When interstitial H in amorphous Ga-Zn oxide (Ga:Zn = 1:1) (162-atom sample no. 4) is calculated with r2SCAN (remark: a learned potential made the glass; not checked against measurements), the average energy across every O site relative to the most stable form found, +1 charge state is 0.75 eV and the standard deviation of the energy over all O sites, charge +1 is 0.35 eV.
We ran r²SCAN+rVV10 on a free-standing (001) film of 6 cation layers cut from polar orthorhombic (Pca21) ZrO2 (polar axis c, with 1 × (Cl⁻ added on the positive face and H⁺ added on the negative face) per 27 Å² cell) (remark: not checked against measurements) and found that its avg. O bond length (O CN = 4, positive polar face) is 2.20 Å and its average Bader charge on O atoms bonded to 4 cations at the positively polarized surface is -1.36 e.
When *AlHI2 → *AlHI + *I on the Al/Sc-terminated Al3Sc(111) facet is calculated with rev-vdW-DF2, the transition-state Al–I bond length for the bond being broken is 3.00 Å, the magnitude of the imaginary frequency at the transition state in the rigid-slab approximation is 23 cm-1, the transition-state net Bader charge of the adsorbate is -0.82 e and the ZPE correction to the forward barrier is -0.01 eV.
When Br⁻ formation from gaseous FeBr2(CO)4 by electron-induced ion-pair dissociation, leaving FeBr(CO)4⁺ is calculated with ωB97M-V//ωB97X-D3(BJ) (remark: not checked against measurements; a ground state's spin is unsure), the thermochemical onset at 0 K is 6.90 eV.
We ran harmonic transition-state theory on r²SCAN+rVV10//rev-vdW-DF2 on the reaction IrCl2* + H* → IrCl* + HCl* on Si-terminated IrSi(011) (axes b < a < c) (remark: the same calculation in rev-vdW-DF2 missed its lab check on barriers) and found that its log₁₀(k_1/s⁻¹), forward step, per site with θ = 1 for each adsorbed reactant, T = 200 °C is 0.4, its log₁₀(k_1/s⁻¹), forward step, per site with θ = 1 for each adsorbed reactant, T = 300 °C is 2.6, its log₁₀(k_1/s⁻¹), forward step, per site with θ = 1 for each adsorbed reactant, T = 400 °C is 4.3 and its log10 of the reverse rate coefficient in s⁻¹ per surface site at 300 °C, for unit coverages of the reacting species is 10.8.
We ran HISS on an O vacancy with 2 N in place of 2 O beside it near the interface of amorphous Al2O3 on amorphous InGaZnO4 (1.2 Å into the amorphous Al2O3 from interface 1) (remark: one site in one model; a metastable level in HSE06; includes a wider rearrangement of the stack; the same calculation in HSE06 missed its lab check) and found that its E_t − E_v (+1/0), a-InGaZnO4 is 2.24 eV.
We ran r²SCAN + spin-orbit coupling + Boltzmann transport on CrB-type HfAl (space group Cmcm, No. 63) (remark: the same calculation in r2SCAN missed its lab check) and found that its electron-phonon resistivity at 673 K along [100] is 33.6 micro-ohm cm, its ρ_ph along the b axis at 673 K is 97.7 micro-ohm cm, its ρ_c(673 K), phonon-limited is 84.8 micro-ohm cm and its direction-averaged phonon-limited resistivity at 673 K is 57.9 micro-ohm cm.
We ran PBEsol + defect scattering theory on B on Si's site in TiSi (space group Pnma) (remark: not checked against measurements; only the initial slope, as a whole at.% may add far less) and found that its average residual resistivity per at.% over crystal directions, dilute limit is 6.24 μΩ cm per at.%.
When a two-atom system of uncharged Mg and Sc in free space (lowest electronic state found, spin-unrestricted) is calculated with scalar-relativistic r²SCAN, the number of unpaired electrons (n_α − n_β) at r = 0.45 Å is 1, the number of unpaired electrons (n_α − n_β) at r = 0.5 Å is 1, the number of unpaired electrons (n_α − n_β) at r = 0.6 Å is 1, the number of unpaired electrons (n_α − n_β) at r = 0.7 Å is 1, the number of unpaired electrons (n_α − n_β) at r = 0.8 Å is 1 and the number of unpaired electrons (n_α − n_β) at r = 0.9 Å is 3.
We ran RPBE//rev-vdW-DF2 on I2/t-WSi2(112) (Si-terminated) (remark: the same calculation in rev-vdW-DF2 missed its lab check on binding energies; some starts fell apart, so it may be short-lived) and found that its harmonic free energy of adsorption at 10 Pa and 200 °C is 0.39 eV, its harmonic free energy of adsorption at 10 Pa and 300 °C is 0.62 eV and its harmonic free energy of adsorption at 10 Pa and 400 °C is 0.85 eV.
When perovskite-structured SrZrO3 ((111) film at 0% biaxial strain, space group Pnma, pseudocubic axes a ≤ b ≤ c, single domain at 0 K and fixed strain) is calculated with r²SCAN+rVV10 with PBEsol's Born charges and ε∞ (remark: not checked against measurements), the minimum principal static relative permittivity is 32.0, the intermediate principal static relative permittivity is 35.6 and the largest principal component of the total (electronic + ionic) static dielectric tensor is 35.9.
When an F atom (bonded to Si of the surface; 2.0 Å below the adsorbate-free surface's top heavy atom) of reacted XeF2 (split into Xe (with no bond to the surface) and 2 × F (on Si)) on Cl-terminated Si(100)-(2×1) (one Cl per dimer atom) (coverage 0.85 per nm²) is calculated with PBEsol ΔSCF on r²SCAN+rVV10 geometries (remark: its lab check passed, but had no case like this; other products may be lower), the F 1s binding energy (referenced to the vacuum level of the adsorbate-free surface, calibrated to one measured line) is 690.98 eV.
We ran DD-RSH-CAM on the As_i defect in α-alumina (remark: the guest may have taken a host atom's site) and found that its nearest-neighbour As–O distance, charge state +5 is 1.75 Å and its nearest-neighbour As–Al distance, charge state -3 is 2.15 Å.
When lanthanum iridium germanide (La2Ir3Ge5) (space group Ibam, No. 72) (r2SCAN structure, axes c < a < b) is calculated with r²SCAN + spin-orbit coupling + Boltzmann transport with a constant mean free path (remark: the same calculation in r2SCAN missed its lab check), the effective carrier density derived from the magnitude of the averaged Hall coefficient at 295 K is 1.31 ×10²² cm⁻³ and the Hall mobility per nanometre of carrier mean free path (T = 295 K) is 1.14 cm2/V·s.
We ran RPBE//r²SCAN+rVV10 on ethanethiol adsorbed on pristine W(110) (1.13 nm² cell) (remark: not checked against measurements) and found that its molecular E_ads, negative for exothermic adsorption is -0.89 eV.
We ran optB88-vdW//r²SCAN+rVV10 on the reaction MoO2Cl2 → MoO2Cl* + Cl* at a full inhibitor layer of HCOOH (bound by HCOOH → CHO2* + ½ H2; 5.6 per nm²), less one molecule per cell, on clean TiN(100) surface (1.78 nm² cell) (remark: not checked against measurements; from a constrained structure, not a true saddle) and found that its apparent barrier (transition state vs. separated reactants) is -1.94 eV, its activation barrier relative to the adsorbed state is -0.02 eV and its TS energy on the inhibited surface relative to that on the uninhibited surface, each at its best site is 1.54 eV.
We ran transition-state theory on r²SCAN+rVV10 on the reaction [C6H6N]* + Hf(MeCp)2Me(OMe) → Me* + [C6H6N]Hf(MeCp)2(OMe)* (Hf(MeCp)2Me(OMe) = methoxo(methyl)bis(methylcyclopentadienyl)hafnium) at a full inhibitor layer of aniline (bound by aniline → C6H6N* + ½ H2; 1.9 per nm²) on pristine Ru(0001) (1.57 nm² cell, gas at 10 Pa) (remark: not checked against measurements; the product can fall back, so it assumes a further step that takes 1 s; with estimated vibrations) and found that its log10 of the net turnover frequency in s⁻¹ at 150 °C, neglecting competing reactions is 2.5, its log10 of the net turnover frequency in s⁻¹ at 250 °C, neglecting competing reactions is -0.5 and its log10 of the net turnover frequency in s⁻¹ at 350 °C, neglecting competing reactions is -3.2.
We ran LAK on r²SCAN geometries on an O atom (bonded to 4 Ga; 2.90 Å from the defect) at an O vacancy (charge 0; the missing O was bonded to 3 Ga; nearest metals Ga at 1.6 Å, Ga at 1.6 Å, Ga at 2.3 Å, Ga at 3.3 Å and Ga at 3.7 Å) in a-GaZnO (Ga:Zn = 5:1) (remark: such values missed their lab check; a learned potential made the glass) and found that its ¹⁷O C_Q is 2.05 MHz.
We ran ωB97M-V/C-PCM//B3LYP-D4 on the aqueous cleavage of the Si-O bond of SiH2(OSiH3)-OSiH3 (a cluster model of hydrogen silsesquioxane) by acid hydrolysis with H3O⁺ (3 further explicit waters, etchant at 1 mol/L, associative path) (remark: this method missed its lab check; the change with temperature is unreliable; probably too high, as the hydronium must stay beside the bond) and found that its log10 of the Eyring rate constant per bond (s⁻¹) at 80 °C and 1 M etchant is -0.9 and its log10 of the Eyring rate constant per bond (s⁻¹) at 160 °C and 1 M etchant is -0.2.
We ran r²SCAN+rVV10 on the etch step (*N)3SiF + HF(g) + H2O(g) → (*N)2SiF2 + *NH + H2O(g) (HF breaking the Si-N back bond, with H2O as the proton's relay) on amorphous Si3N4 with 4.3 NH2 and 4.3 NH per nm² (at the Si that starts bonded to F at 1.61, N at 1.74, N at 1.74 and N at 1.75 Å, whose 1.74 Å bond breaks, 1.16 nm² cell) (remark: not checked against measurements; one patch of a glass that a learned potential made; one site of one small amorphous model; the surface is metastable, as it has a lower form) and found that its coadsorption energy E_coads of both reactant molecules (negative = bound) is -1.34 eV.
When an O atom (neighbours Ga at 1.88 Å (which has 4 O), Ga at 1.92 Å (4 O), Ga at 1.96 Å (4 O); 1.71 Å from the defect) at an O vacancy (charge +1; the missing O was bonded to 3 Ga; nearest metals Ga at 1.8 Å, Ga at 1.8 Å, Ga at 2.1 Å, Ga at 3.6 Å and Ga at 3.7 Å) in amorphous In-Ga oxide (In:Ga = 1:5) is calculated with HSE06 on r²SCAN geometries (remark: a learned potential made the glass; this form is never the stable one in HSE06), the s-channel spin population in the atom's projector augmented-wave sphere is 0.011 electrons and the p-orbital spin population in the atom's PAW sphere is 0.037 electrons.
When host Si-O bond close to the interface of an amorphous SiO2 film on amorphous InGaZnO4 (0.1 Å into the amorphous InGaZnO4 from interface 2, total charge 0, reaction: Si-O + H2O → Si-OH + H-O) is calculated with RPBE (remark: one path at one site in one model; the products have a lower arrangement; not checked against measurements), the reverse reaction barrier is 0.75 eV and the reaction energy (negative = exothermic) is 0.55 eV.
When Re on Si's site in GeSi3 (space group P-4m2) (an ordered alloy, on the 1c site with 4 Si neighbours at a mean 2.36 Å, with the pure elements as reservoirs) is calculated with rev-vdW-DF2 with HSE06 band edges (remark: not checked against measurements), the defect formation energy E^f for a mid-gap Fermi level is 2.55 eV and the ground-state defect charge for E_F − E_V = E_g/2 is -1 e.
When monoclinic (P21/c) ZrO2 with Y on 6.25% of the cation sites, Ge on 3.12% of the cation sites and compensating vacancies on 1.56% of the O sites (stress-free, one quasi-random Zr29Y2GeO63 cell) is calculated with HSE06 (remark: not checked against measurements), the short lattice constant of the pseudocubic cell is 5.177 Å, the pseudocubic lattice parameter b_pc, with a_pc ≤ b_pc ≤ c_pc is 5.203 Å and the longest pseudocubic lattice constant is 5.340 Å.